Ta5Ge (#65) by PET-OMat-S (machine-learned potential) → atomic volume 18 Å³/atom
Si2GeSn (#40), (100) slab, 12.1 Å thick hydrogen-passivated film by DFT-LDA → EA 3.6 eV
MgZn5S5Te (#156), I incorporated on the S sublattice (IS) (site 5 of 5), 1 out of 15 by DFT (r2SCAN) → lattice parameter a 3.989 angstrom, length of lattice vector c 19.49 angstrom, average distance from the dopant site to its 4 nearest neighbors 2.825 angstrom, relative change in mean atomic volume 3.969 %
NiRhAl4 (#123) by DFT (r2SCAN) → atomic volume 16 Å³/atom
wolframite-type MgWO4 (#13), Zn incorporated on the W sublattice (ZnW), 1 out of 4 by OFR2 → total magnetic moment per cell 4 Bohr magnetons, max. atomic spin moment ms 0.754 Bohr magnetons
Ti6RuCu5 (#35) by DFT-LDA → DOS near EF (about ±0.4 eV) 0.801 states/eV per atom
Ge11Si (#5), In incorporated on the Si sublattice (InSi), 1 out of 4 by DFT (r2SCAN) → lattice parameter a 5.677 angstrom, b-axis length 17.02 angstrom, length of lattice vector c 5.673 angstrom, average distance from the dopant site to its 4 nearest neighbors 2.574 angstrom, relative change in mean atomic volume 1.269 %
Ba2Au4AgSi3 (#21), As incorporated on the Si sublattice (AsSi) (5-fold site), 1 out of 9 by DFT (r2SCAN) → DOS near EF (about ±0.4 eV) 0.348 states/eV per atom
Ba6Mo3WO18 (#146) by DFT (PBEsol) → energy relative to the composition-weighted average of Ba3W2O9 and Ba3Mo2O9 in their R-3c forms -0.512 meV atom⁻¹, harmonic mean of the directional hole effective masses 5.239 m0
delta-Al3Ni2 (P-3m1), Sb substituting for Al (6-fold site), 1 in 18 by r2SCAN+SOC (remark: doubtful) → ΔE_sub 1.4 eV
Mg2ZnBN3 (#139) by DFT (PBEsol) → atomic volume 10 Å³/atom
chalcopyrite-type CuPN2, Ga incorporated on the P sublattice (GaP), 1 out of 8 by hybrid DFT (HSE06) → computed largest Eg near the Fermi energy 2.665 eV, computed HOMO-LUMO gap 0.000 eV, total magnetic moment per cell 2 Bohr magnetons, max. atomic spin moment ms 0.234 Bohr magnetons
Rh4Pd (#71), (001) slab, 6.7 Å thin film by PET-OMat-S (machine-learned potential) → specific surface energy 2.3 J/m2
Tl2Pb2Se3 (#12), (110) slab, 4.1 Å thin film by r2SCAN+SOC → EA 3.6 eV
YMn2Si2 (#139), (100) slab, 7.7 Å thin film by HSE12 → total magnetic moment per atom 1.4 Bohr magnetons per atom
high-pressure delta-V2O5, Re incorporated on the vanadium sublattice (Re_V), 1 out of 8 by r2SCAN+D3(BJ) → ΔE_sub 2.5 eV
Ba2CaCu2ZnO6 (P4/mmm), (101) surface, 7.3 Å film by DFT (r2SCAN) → DOS near EF (about ±0.2 eV) 0.387 states/eV per atom
SrRh2O6 (#162), neutral Sr self-interstitial (Sr_i), supercell size: 27 atoms, reference: pure elements by hybrid DFT (HSE06) (remark: doubtful: it includes the strain energy of another functional's geometry) → defect formation energy -5.2 eV
Ba2LaHfO6 (C2/m) by DFT (r2SCAN) → lattice parameter a 10.64 angstrom, b-axis length 6.149 angstrom, length of lattice vector c 6.225 angstrom
Mg5Zn2In (#69), Sn incorporated on the In sublattice (SnIn), 1 out of 4 by N12 → DOS near EF (about ±0.4 eV) 0.390 states/eV per atom
BaPtGa3 (#107), (100) slab, 13.4 Å thin film by optB88-vdW → work function φ 3.7 eV
KY2MnO5 (Immm) by r2SCAN+rVV10 → atomic volume 13 Å³/atom
TeOS (#11) by HSE06+D3 → atomic volume 20 Å³/atom
LaRhSiN (#129), neutral Si antisite on the Rh site (SiRh), 32-atom simulation cell by DFT (r2SCAN) → avg. 1NN radial relaxation around the defect (+ outward, − inward) 0.070 angstrom, largest host-atom relaxation distance 0.071 angstrom
HfNbTi2C4 (#8), (010) slab, 4.7 Å thin film by DFT (r2SCAN) → avg. NN distance rNN 2.130 angstrom, height difference between the highest and lowest nuclei in the film 3.150 angstrom, shortest nearest-neighbor distance 2.078 angstrom
SrIn2Bi (#59), (001) slab, 15.2 Å thin film by DFT (r2SCAN) → work function φ 3.4 eV
AgTlI2 (#140), (101) slab, 11.1 Å thin film by TM → ionization potential 5.7 eV
BaRh2In, (10-10) film, about 12 Å thick (on the ordered crystal's own axes), with Co for the outermost Rh by HSE12 → DOS near EF (about ±0.2 eV) 0.379 states/eV per atom, spin polarization ratio near the Fermi energy -4.12 %, max. atomic spin moment ms 2.028 Bohr magnetons
RbKAgP (P21/m), neutral K-on-Rb antisite, 32-atom cell by DSH → computed largest Eg near the Fermi energy 2.376 eV, computed HOMO-LUMO gap 2.376 eV
Ge4SiC (#119), Al incorporated on the Ge sublattice (AlGe) (next to 2 C and 2 Ge), 1 out of 20 by DFT (r2SCAN) → DOS near EF (about ±0.4 eV) 0.125 states/eV per atom
SrCaMgPAs (Cmc21), Si substituting for P, 1 in 6 by DFT (r2SCAN) → total magnetic moment per cell 1 Bohr magnetons, max. atomic spin moment ms 0.331 Bohr magnetons
UMoC2 (#62), (010) slab, 7.9 Å thin film by DFT (PBEsol) → DOS near EF (about ±0.2 eV) 1.434 states/eV per atom